| formula | system | method | remark | Franck-Condon photoionization energy for electron release from charge -3 [eV] |
|---|---|---|---|---|
| monoclinic hafnium oxide | Os_Hf, total spin moment of 0 μB in the -2 charge state and 1 μB in the -3 charge state | HSE06 | a lower electronic state was found; one charge is never the lowest (negative U); such energies were too low in their lab check | 2.84 |